a regular Al-O bond near the interface of amorphous Al2O3 on amorphous InGaZnO4, 0.8 Å into the amorphous Al2O3 from interface 2, total charge 0, reaction: Al-O + H2 → Al-H + H-O
functional: r²SCAN
remark: one path at one site in one model; not checked against measurements
reaction energy, ΔE: 0.56 eV

c-silicon, C-F pair (C_Si–F_i), lowest formation energy configuration for each q
functional: HSE
lowest eigenvalue of the elastic dipole tensor in charge state -1, with the Fermi level at the VBM (positive for lattice expansion): -11.9 eV
second-largest principal value of the elastic dipole tensor Pij at q = -1 with the Fermi level at the valence band edge (positive sign for expansion): -11.4 eV
largest elastic dipole eigenvalue at charge -1, Fermi energy at the valence-band maximum (positive if the lattice expands): -10.7 eV

atomic O adsorbed on Al/Ni-terminated NiAl(110) precovered with 4.3 CO per nm², lateral cell area: 0.94 nm²
functional: rev-vdW-DF2
shortest O–Al bond length between adsorbate and surface: 1.81 Å
shortest O–Ni bond length between adsorbate and surface: 2.02 Å

V on Pd(111) in pseudomorphic registry
functional: RPBE
remark: the same calculation in r2SCAN+rVV10 missed its lab check on wetting; the slab's magnetism may be an artefact
formation energy per atom of monolayer 1 relative to the unstrained bulk metal (negative = wetting): 0.41 eV
incremental formation energy per atom of layer 2 vs. unstrained bulk metal: -0.21 eV
incremental formation energy per atom of layer 3 vs. unstrained bulk metal: 0.08 eV
change in surface energy on adding the first monolayer, relative to the bulk metal: 0.96 J m⁻²
average energy per atom to desorb the whole first monolayer as free atoms: 4.42 eV
subsurface burial energy of the first monolayer, per atom (negative if burial is favored): -1.17 eV

InGaZnO4 (amorphous), O atom (bonded to 2 In, 1 Ga and 1 Zn; 2.74 Å from the defect) at interstitial H (charge +1; as a hydroxyl; nearest metals Ga at 2.5 Å, In at 2.7 Å, In at 2.8 Å, Ga at 3.1 Å and In at 3.1 Å)
functional: r²SCAN
remark: such values missed their lab check; a learned potential made the glass
C_Q(¹⁷O): 2.03 MHz
asymmetry parameter of the nuclear quadrupole interaction: 0.68

5-layer stack of BN in Ab Bc Cb Ba Ac stacking, stacking order: bottom → top, anions: uppercase
functional: r2SCAN+rVV10
remark: not checked against measurements
atom-averaged electrostatic potential of layer 5 minus that of layer 4 (counting from the bottom): 93.9 mV
upward e⁻ transfer (layer 4 → layer 5): -2.94 ×10¹² cm⁻²

W (Im-3m), Zn on W's site at the coherent twin boundary on (112)
functional: RPBE on r2SCAN geometries
remark: not checked against measurements
ΔE_seg (site adjacent to the fault plane, nearest position, negative = segregation favored): 0.092 eV
segregation energy at the lowest-energy site near the fault (negative = bound): -0.315 eV

formation of Mo(NH)* and OH* from Mo(NH)(OH)* on the Mo/N-terminated (001) facet of β-phase Mo2N
functional: r2SCAN+rVV10//rev-vdW-DF2
remark: the same calculation in rev-vdW-DF2 missed its lab check; the program warned about an electronic state
Ea from the adsorbed reactant: 1.64 eV